DFT results

r2SCAN+rVV10 predicts that CsCu₃TiS₄ (P4̄3m) has a net magnetic moment μ of 0.00 Bohr magnetons per atom.
DFT-PBE gives WC-type zirconium monosulfide a formation energy of -1.66 eV atom⁻¹.
DFT-HSE06 gives Ba2InTaO6 (R-3m) a theoretical band-gap energy of 4.14 eV.
DFT-PBE predicts that Ta3Os2Ir5Cu10 (P4/mmm) has a cell volume per atom of 13.7 A^3/atom.
r2SCAN+rVV10 predicts that PbZrF₈ (Pc) has an energy above the convex hull of competing phases of 11 meV atom⁻¹.
DFT-r2SCAN predicts that Li₄Pt₅O₁₂ (P2/m) has a net magnetic moment μ of 0.00 Bohr magnetons per atom.
r2SCAN+U fit to orders predicts that MnTiO₂F₂ (I4₁md) (transition: Néel) has a Weiss constant from a fit to ordered spin states of -14 K.
DFT-PBE gives CsCrCl₄ (C2/c) a formation energy of -1.48 eV atom⁻¹.
DFT-r2SCAN predicts that copper chromium disulfide (R3̄m) has a net magnetic moment μ of 0.00 Bohr magnetons per atom.
DFT-PBE gives Li₂MnGe (Fm3̄m) a cell volume per atom of 14.3 A^3/atom.
r2SCAN+U+rVV10 gives (NO₂)CoNF₄ (P1̄) a crystallographic density D_x of 2.77 g/cc and an energy above the convex hull of competing phases of -9 meV atom⁻¹.
DFT-PBE predicts that thallium hexachloroplatinate (Fm3̄m) has a net magnetic moment μ of 0.00 Bohr magnetons per atom.
r2SCAN+U+rVV10 gives Mn2MoO4 (C2/c) a cell volume per atom of 12.1 A^3/atom.
DFT-r2SCAN gives LiSb(BO₃)₂ (Pc) a formation energy of -2.15 eV atom⁻¹.
PBE+U predicts that Cr2O3F (Pmc21) has a formation energy of -2.33 eV atom⁻¹.
DFT-r2SCAN predicts that zircon-type PaSiO₄ has a cell volume per atom of 13.0 A^3/atom.
DFT-r2SCAN gives CdThBr₆ (P3̄1c) a formation energy of -1.62 eV atom⁻¹.
DFT-r2SCAN gives DyLuS₃ (R32) a crystallographic density D_x of 5.87 g/cc and an energy above the convex hull of competing phases of 20 meV atom⁻¹.
r2SCAN+U predicts that Mn₂VF₆ (C2/m) has a cell volume per atom of 12.0 A^3/atom.
r2SCAN+U gives MgCo₂O₃ (P3̄m1) a formation energy of -1.83 eV atom⁻¹.
DFT-PBE predicts that LaMgIrSi2 (P4/nmm) has a formation energy of -0.78 eV atom⁻¹.
r2SCAN+rVV10 predicts that CsBe₃SeI₅ (P2₁) has a formation energy of -0.92 eV atom⁻¹.
DFT-r2SCAN predicts that Li₂CaThSe₄ (Pm) has a formation energy of -1.85 eV atom⁻¹.
DFT-PBEsol gives LuFeSi (Pnma) a formation energy of -0.67 eV atom⁻¹.
DFT-r2SCAN predicts that AgCaF5 (P21) (no spin) has a crystallographic density D_x of 3.91 g/cc and a cohesion energy of 3.82 eV atom⁻¹.
DFT-PBE predicts that silver telluride (I4₁32) has a crystallographic density D_x of 1.38 g/cc and a cohesion energy of 2.31 eV atom⁻¹. When Ag2Te (P21/c) is measured, the cohesive energy is 2.82 eV per atom (heats of formation). When Ag2Te (hessite, III, monoclinic, P21/c) is measured, the density is 8.405 g/cm³ (298 K, X-ray density).
DFT-PBE gives SrCaLu₂O₅ (Cmcm) a net magnetic moment μ of 0.00 Bohr magnetons per atom.
DFT-HSE06 predicts that Bi₂OCl₂F₂ (P1̄) has a theoretical minimum direct energy gap of 4.75 eV.
HSE06 with spin-orbit coupling gives ZnGaSbTe (R3m) a ΔE_g (smallest vertical gap minus band gap, HSE06 with SOC) of 0.00 eV and a spin–orbit lowering of the HSE06 gap E_g of 0.26 eV.
r2SCAN+rVV10 predicts that gadolinium iodide (R3̄) has a maximum local moment m_max of 7.01 μ_B, a magnetic polarization J of 0.00 T and an energy change from FM to the most stable non-FM ordering of -1 meV per magnetic atom.
DFT-r2SCAN predicts that ThTc₂Ru₂B₄ (P2/c) (non-spin-polarized) has a formation energy of -0.51 eV atom⁻¹.
DFT-r2SCAN predicts that YHfCo₆B₄ (P6/mmm) (non-spin-polarized) has a bulk modulus B of 244 GPa.